First-principles data

We ran DFT (PBEsol) on SnTiBa2O6 [Fm-3m] (biaxial ε∥ = +1.2%, (001) plane) and found that its frequency of the lowest Γ-point optical mode (negative values denote imaginary frequencies) is 110.5 cm-1, its average ε∞ is 5.348, its orientationally averaged refractive index in the long-wavelength limit is 2.313 and its birefringence (ne − no) is 0.002.

When In2AlAs2Sb [P3m1] (at 4 GPa) is calculated with SevenNet-0 (machine-learned potential), the frequency of the lowest Γ-point optical mode (negative values denote imaginary frequencies) is 29.80 cm-1.